## Au1 La2 Ni4 Sb3 in P4̄m2, no. 115
r2SCAN results
near-Fermi-level density of states (DOS, window half-width ≈ 0.4 eV): 0.548 states/eV per atom

## Ga1 Ge3 Ni4 Sc2 in P4̄m2, no. 115, Zn(Ga) defect, 1 in 4
GAM results
near-Fermi-level density of states (DOS, window half-width ≈ 0.4 eV): 0.648 states/eV per atom

## C1 N4 Nb1 W4 in P3m1, no. 156
HSE06 results
near-Fermi-level density of states (DOS, window half-width ≈ 0.4 eV): 0.317 states/eV per atom

## Co1 La2 N1 Ni1 in P4/mmm, no. 123, neutral Co(La) defect, 30-atom cell
r2SCAN results
near-Fermi-level density of states (DOS, window half-width ≈ 0.4 eV): 0.643 states/eV per atom
spin polarization near EF: -15.18 %
total spin moment per cell: 7.311 μ_B
maximum local spin moment: 2.025 μ_B

## Ba1 Co1 Fe1 P2 in I4̄m2, no. 119, neutral V(Co) defect, 25-atom cell
vdW-DF2 results
near-Fermi-level density of states (DOS, window half-width ≈ 0.4 eV): 0.680 states/eV per atom

## Mo1 Te8 Ti1 W2 in P1, no. 1, Al(Mo) defect, 1 in 4
HSE06 results
near-Fermi-level density of states (DOS, window half-width ≈ 0.4 eV): 0.274 states/eV per atom

## Ge2 Mg2 Rh3 in R3̄m, no. 166, neutral Ge(Rh) defect (14-fold site), 28-atom cell
r2SCAN-L results
near-Fermi-level density of states (DOS, window half-width ≈ 0.4 eV): 0.337 states/eV per atom

## niobium diselenide in P6₃/mmc, no. 194, Hf(Nb) defect (site 1 of 2), 1 in 12
LDA results
near-Fermi-level density of states (DOS, window half-width ≈ 0.4 eV): 0.610 states/eV per atom

## Mg1 Sc2 Si2 in P4/mbm, no. 127, Mn(Sc) defect, 1 in 12
HSE06 results
near-Fermi-level density of states (DOS, window half-width ≈ 0.4 eV): 0.296 states/eV per atom
spin polarization near EF: 7.80 %
total spin moment per cell: 4.048 μ_B
maximum local spin moment: 4.381 μ_B

## Ge1 Ni3 Pd2 Si3 in Amm2, no. 38
LAK results
near-Fermi-level density of states (DOS, window half-width ≈ 0.4 eV): 0.351 states/eV per atom

## As2 La6 P3 S1 in P1̄, no. 2
HSE06 results
near-Fermi-level density of states (DOS, window half-width ≈ 0.4 eV): 0.172 states/eV per atom

## Ge2 Hf2 Ti1 in P4/mbm, no. 127, neutral Cᵢ defect, 30-atom cell
PBEsol results
near-Fermi-level density of states (DOS, window half-width ≈ 0.4 eV): 0.643 states/eV per atom

## Ag2 Co1 Sc6 in Amm2, no. 38, neutral V(Ag) defect, 27-atom cell
r2SCAN+rVV10 results
near-Fermi-level density of states (DOS, window half-width ≈ 0.4 eV): 1.335 states/eV per atom

## YFeAl4 in Pmma
mBEEF results
near-Fermi-level density of states (DOS, window half-width ≈ 0.4 eV): 0.474 states/eV per atom

## Al5 Nb1 Ti1 W1 in P4/mmm, no. 123, Ga(Al) defect (next to 6 Al, 2 Nb, 2 Ti and 2 W), 1 in 20
PBEsol results
near-Fermi-level density of states (DOS, window half-width ≈ 0.4 eV): 0.583 states/eV per atom

## orthorhombic copper(II) selenide, I(Se) defect (4-fold site), 1 in 18
MS-PBEl results
near-Fermi-level density of states (DOS, window half-width ≈ 0.4 eV): 0.380 states/eV per atom